PBEsol on rescaled r²SCAN geometries predicts that an interstitial C atom (Cᵢ) in TiAlN₂ (I4₁/amd) (alternative low-energy site, C replacing and ejecting N, neighbours 3 Al + 3 Ti, displaced N host atoms, 0.04 Å from closest ideal N position) (remark: not checked against measurements) has a relative energy (above r2SCAN's most stable site, which has C next to 1 N, host N displaced off the lattice sites; without zero-point energy) of 0.11 eV.

PBEsol on rescaled r²SCAN geometries predicts that interstitial C in TiB2 (P6/mmm) (another low site, C next to 4 B and 2 Ti, 1.54 Å from the nearest ideal Ti site) (remark: not checked against measurements) has a relative energy (above r2SCAN's most stable site, which has C next to 2 B, host B displaced off the lattice sites; without zero-point energy) of -0.20 eV.

RPBE on rescaled r²SCAN geometries gives an interstitial H atom (Hᵢ) in CoSi₂ (cobalt disilicide) (Fm-3m) (other low-energy H position, 2 Si + 2 Co coordination, distance to nearest ideal Si site 1.33 Å) (remark: not checked against measurements) a relative energy (above r2SCAN's most stable site, which has H next to 1 Co; without zero-point energy) of 0.18 eV.

r²SCAN predicts that an interstitial B atom (Bᵢ) in TaN (tantalum nitride) (P-62m) (secondary low-energy B kick-out site at N, 1-fold N coordination, off-site N relaxation, 0.29 Å from nearest ideal N site) (remark: not checked against measurements) has a relative energy (above r2SCAN's most stable site, which has B next to 1 N, host N displaced off the lattice sites; without zero-point energy) of 0.05 eV.